Calculated properties

We ran r2SCAN meta-GGA on a (100)-oriented surface of tetragonal ErCrCoSi2 in P4/nmm, tetragonal and found that its work function is 4.17 eV.
We ran r2SCAN meta-GGA on Ni7Fe10O24 in C2/m and found that its energy above the convex hull of competing phases is 19 meV atom⁻¹ and its D(EF) is 0.10 per eV per atom.
We ran r²SCAN+U+rVV10 on monoclinic CrWF7 in P21, monoclinic and found that its ΔHf is -2.81 eV/atom.
We ran HSE06 hybrid DFT on tetragonal B2AsP in I-42d, tetragonal and found that its computed minimum direct energy gap is 2.05 eV.
We ran DFT (PBEsol) on trigonal Mg2ScTi2VN6 in P3m1, trigonal and found that its net magnetic moment μ is 0.00 μB/atom.
When triclinic Ru2SO6 in P-1, triclinic is calculated with r²SCAN+rVV10, the V/N is 12.1 Å³ per atom.
We ran r²SCAN+rVV10 on trigonal Li4TlInBi2 in P-3m1, trigonal and found that its density is 7.12 g/cc, its energy above the convex hull of competing phases is 51 meV atom⁻¹, its atomization energy per atom is 2.45 eV/atom and its D(EF) is 0.09 per eV per atom.
When Cd2SnSiP4 in I-4 is calculated with r2SCAN meta-GGA, the density is 4.41 g/cc, the energy above the convex hull of competing phases is 4 meV atom⁻¹ and the atomization energy per atom is 3.18 eV/atom.
When LiCuMg3Ni3O8 in R-3m (start: HSE06) is calculated with DFT (HSE06), the HSE06 starting-point band gap for G0W0 is 1.86 eV.
We ran r2SCAN meta-GGA on hexagonal Zr2W3Mn in P63/mmc, hexagonal and found that its V/N is 17.8 Å³ per atom.
We ran r2SCAN meta-GGA on SrSc2SiO6 in C2/c and found that its ΔHf is -3.45 eV/atom.
When rhombohedral Ba4TiIr2O12 in R-3m, rhombohedral is calculated with PBE0, the computed Eg is 2.62 eV.
When rhombohedral Co2Rh4Be3Al2 in R-3m, rhombohedral is calculated with PBEsol+DMFT at 600 K with a fixed double counting, paramagnetic, the energy gap from paramagnetic DMFT is 0.0 eV, the DMFT mass enhancement is 1.96, the Sommerfeld parameter γ per f.u. in dynamical mean-field theory (DMFT) is 41.1 mJ/(mol K²), the largest instantaneous local magnetic moment along one axis from DMFT is 1.56 μ_B and the DMFT long-time local moment along one axis in the paramagnetic state, maximum over sites is 0.74 μ_B.
When cubic LiFe4N4 in P-43m, cubic is calculated with r2SCAN meta-GGA, the bulk modulus B is 153 GPa.
When orthorhombic NbInSn in Cmce, orthorhombic is calculated with r2SCAN meta-GGA, the ΔHf is -0.10 eV/atom.
When ScPS4 in P-1 is calculated with diffusion Monte Carlo on cohesion (with LDA's fixed nodes, against r²SCAN+rVV10), the cohesive energy correction ΔE_coh from diffusion quantum Monte Carlo is -0.26 eV/atom.
When monoclinic TbInSiO5 in P21/c, monoclinic is calculated with r2SCAN meta-GGA, the density is 5.85 g/cc and the energy above the convex hull of competing phases is 58 meV atom⁻¹.
When tetragonal KMnAs in P4/nmm, tetragonal is calculated with HSE06 hybrid DFT, the computed minimum direct energy gap is 1.87 eV.
When trigonal Ni2CoS6 in P-3, trigonal (double counting: fixed, bands: r2scan, kelvin: 600) is calculated with r²SCAN+DMFT at 600 K with a fixed double counting, paramagnetic, the energy gap from paramagnetic DMFT is 0.0 eV, the DMFT long-time local moment along one axis in the paramagnetic state, maximum over sites is 0.66 μ_B and the largest instantaneous local magnetic moment along one axis from DMFT is 1.45 μ_B.
We ran r²SCAN+rVV10 on tetragonal KGaSe2 in I-4m2, tetragonal and found that its first-step O2 uptake by mass is 9.0 %.
When tetragonal Ti2Ge2O5 in P-4m2, tetragonal is calculated with r²SCAN+U, the ΔHf is -2.48 eV/atom.
We ran r²SCAN+U+rVV10 on monoclinic Sn2OF2 in P21/c, monoclinic and found that its ΔHf is -1.99 eV/atom.
When monoclinic MnFe2O4 in Pm, monoclinic is calculated with derived from the RPA on the spins' coupling (on r²SCAN+U's orbitals), the abs(EFM − E(lowest non-FM order)) in the RPA is 181 meV per magnetic atom.
When Ga2RuO6 in P-31m is calculated with r2SCAN meta-GGA, the density is 6.29 g/cc, the energy above the convex hull of competing phases is 114 meV atom⁻¹, the atomization energy per atom is 4.67 eV/atom and the D(EF) is 0.21 per eV per atom.
We ran r²SCAN+rVV10 fit to orders on K2CrSe3 in C2/c and found that its spin-wave bandwidth from exchange constants fitted to magnetic orderings is 118 meV, its Curie-Weiss temperature from energy mapping is 229 K, its mean-field Curie temperature from energy mapping is 229 K and its spin-wave stiffness D from energy mapping is 65 meV Å².
When orthorhombic Sr2ZnGeS5 in Pbca, orthorhombic is calculated with r2SCAN meta-GGA, the computed Eg is 2.72 eV.
We ran r2SCAN meta-GGA on a (0001)-oriented surface of hexagonal HfW4C5 in P63/mmc, hexagonal and found that its E_surf is 4.11 J/m².
When monoclinic NaNi3O6 in C2/m, monoclinic is calculated with r²SCAN+U+rVV10, the energy above the convex hull of competing phases is 31 meV atom⁻¹.
We ran r2SCAN meta-GGA on monoclinic PdSi6 in P21/m, monoclinic and found that its V/N is 18.6 Å³ per atom.
We ran GW (G0W0@r²SCAN) on monoclinic BF3 in P21/c, monoclinic and found that its computed Eg is 14.47 eV.
We ran r2SCAN meta-GGA on orthorhombic FeTa3N6 in Pnma, orthorhombic and found that its net magnetic moment μ is 0.00 μB/atom.
When monoclinic Ag5SbPON in P21, monoclinic is calculated with r²SCAN+rVV10, the ΔHf is -0.37 eV/atom.